DFT results

Compound  System  Functional  Remark  Result
wet-etch step in which HF(aq) and H₃O⁺(aq) together cleave the B-O bond of B(OH)₂-OSi(OH)₃ (model cluster for borosilicate glass)  3 extra explicit H2O, [preassociated etchant] = 1 M, associative mechanism  ωB97M-V/C-PCM//B3LYP-D4  this method missed its lab check; the change with temperature is unreliable  log10 of the Eyring rate constant per bond (s⁻¹) at 80 °C and 1 M preassociated etchant 4.6
CH₃CH₂C* on Ni/Si-terminated NiSi(111)  -  rev-vdW-DF2  -  nearest surface Si distance from adsorbate C 1.98 Å; C–C bond distance in the adsorbate 1.53 Å; d_max(C-H) within the adsorbate 1.11 Å
gas-phase silylation Al(CH3CH(CH3)O)(CH3)2 + Si2H6 → Al(CH3CH(CH3)O)(SiH3)(CH3) + SiH3CH3  -  PW6B95-D3(BJ)//ωB97X-D3(BJ)  not checked against measurements  298 K activation enthalpy for the singlet channel measured from the separated-reactant asymptote 124.8 kJ mol⁻¹
polar Pca2₁ phase of ZrO₂ with 6.25 cat.% Al and 6.25 cat.% Ta  biaxially strained (0%) (001) film, one Zr₂₈Al₂Ta₂O₆₄ special quasi-random supercell, monodomain state, direction 1 the long axis and direction 3 the polar axis, with P measured from fluorite  DFT-LDA  not checked against measurements  d33,eff of a clamped film along the film normal -4.89 pm/V
shorted metal-ferroelectric-metal structure of Pca2_1 HfO₂(001) with V-terminated VN(111) as top and bottom electrodes  thickness: 8 cation planes, electrodes: VN (B1) strained to the film, model: abrupt single-domain, P reference: cubic fluorite  r²SCAN+rVV10  not checked against measurements  ratio of the out-of-plane polarization in the middle of the film to that of the bulk 107 %
pseudomorphic V overlayer on Cu(110)  θ = 3 ML  r²SCAN+rVV10  -  electron work function 4.04 eV; nearest-neighbour distance between first-layer atoms and substrate Cu atoms 2.58 Å; Bader charge per atom in the first layer 0.44 e; layer-resolved Hirshfeld spin moment per atom of the top layer, absolute value 1.78 Bohr magnetons; top-layer d-band center, ε_d − E_F 0.64 eV
clean TiN(100) vs. a-SiO₂ with 4.1 OH/nm²  initial uptake of HfCl4 with no inhibitor, under 10 Pa of precursor  transition-state theory on rev-vdW-DF2//r²SCAN+rVV10 (no better than guessing on published processes)  this method missed its lab check on sticking probabilities; first steps on ideal surfaces, not a film's selectivity; one patch of a glass that a learned potential made; the slab has a lower form; this approach missed its lab check on selectivity; uptake on TiN(100) may be too high  log₁₀ of the uptake-rate ratio of TiN(100) to SiO₂ at 150 °C 0.1; log₁₀ of the uptake-rate ratio of TiN(100) to SiO₂ at 250 °C 0.4; log₁₀ of the uptake-rate ratio of TiN(100) to SiO₂ at 350 °C 1.0
a-InGaZnO₄ (low density, 5.53 g/cc)  O atom (neighbours Ga at 1.82 Å (which has 4 O), Ga at 1.83 Å (4 O), In at 2.10 Å (5 O)), undefected host, quenched structure no. 8  HSE06 ΔSCF on r²SCAN geometries  not checked against measurements; a learned potential made the glass  O 1s chemical shift in binding energy, referenced to the average of all O sites in the defect-free film 0.35 eV